{"formula": "RuCuAl", "sg": "Cmcm", "xc": "MACE-MPA-0 (machine-learned potential)", "minimum optical phonon frequency ω_min at the Γ point (imaginary modes negative) [cm⁻¹]": -56.54}
{"formula": "half-Heusler MgCuSb", "sg": "F-43m", "xc": "DFT-HSE06", "remark": "without LO-TO splitting", "maximum zone-center phonon frequency (no LO-TO splitting) [cm⁻¹]": 206}
{"formula": "Mn2NiPt9", "sg": "P-3m1", "case": "biaxially strained by +0.8% in the (0001) plane", "xc": "PET-OMat-S (machine-learned potential)", "remark": "without LO-TO splitting", "maximum zone-center phonon frequency (no LO-TO splitting) [cm⁻¹]": 203}
{"formula": "Mg3CdSe4", "sg": "P-43m", "xc": "DFT-PBEsol", "bulk modulus K [GPa]": 49}
{"formula": "Ca3N2 (calcium nitride)", "sg": "P-3m1", "case": "biaxially strained by -1.2% in the (10-10) plane", "xc": "r2SCAN+D3(BJ)-ATM", "ΔE vs. the undeformed cell [meV per atom]": 0.859, "⟨σ_∥⟩ (tension positive) [GPa]": -0.671}
{"formula": "Sr3Sc2Cu2O5Se2", "sg": "I4/mmm", "xc": "DFT-PBEsol", "electron band mass [mₑ]": 0.29}
{"formula": "WN2 (tungsten dinitride)", "sg": "Fd-3m", "case": "biaxially strained by +1.2% in the (001) plane", "xc": "DFT-r2SCAN", "minimum optical phonon frequency ω_min at the Γ point (imaginary modes negative) [cm⁻¹]": 81.43, "direction-averaged lattice contribution to the thermal conductivity at 300 K [W/m·K]": 4.446, "κ_lat ⊥ c at 300 K [W/m·K]": 4.575, "phonon thermal conductivity along the c-axis at 300 K [W/m·K]": 4.188, "mean κ_lat of the monoisotopic crystal at T = 300 K [W/m·K]": 4.451}
{"formula": "TaAl5", "sg": "Amm2", "xc": "DFT-r2SCAN", "average volume per atom [Å3/atom]": 16.1}
{"formula": "LiAlSiSe4", "sg": "I-4", "xc": "DFT-r2SCAN", "minimum optical phonon frequency ω_min at the Γ point (imaginary modes negative) [cm⁻¹]": 78.90}
{"formula": "MgTe", "sg": "F-43m", "case": "+1.2% uniaxial strain along [110]", "xc": "DFT-PBEsol", "ΔE vs. the undeformed cell [meV per atom]": 0.427, "uniaxial stress (tension positive) [GPa]": 0.388}
{"formula": "La2WN4", "sg": "Fddd", "xc": "r2SCAN+D3(BJ)", "average volume per atom [Å3/atom]": 16.9}
{"formula": "TaSi2C3", "sg": "P3m1", "case": "+1% strain applied along the [0001] axis", "xc": "HSEsol", "remark": "without LO-TO splitting", "maximum zone-center phonon frequency (no LO-TO splitting) [cm⁻¹]": 811}